{"formula": "amorphous oxide of In and Ga in the atomic ratio 1:5", "case": "O atom (neighbours Ga at 1.89 Å (which has 4 O), Ga at 1.92 Å (4 O), In at 2.25 Å (5 O), In at 2.53 Å (5 O); 2.51 Å from the defect) at an O vacancy (charge +2; the missing O was bonded to 1 In and 3 Ga; nearest metals In at 2.0 Å, Ga at 2.2 Å, Ga at 2.4 Å, Ga at 2.8 Å and Ga at 3.3 Å)", "xc": "r²SCAN", "remark": "not checked against measurements; a learned potential made the glass; includes a lasting rearrangement of the glass; without the cell's charged background, about 0.2 eV higher per unit of positive charge; with the core hole its sign may differ", "initial-state O 1s binding energy relative to the average for oxygen in the defect-free film [eV]": 0.99, "defect-induced initial-state shift in the O 1s binding energy of the same atom [eV]": 0.58}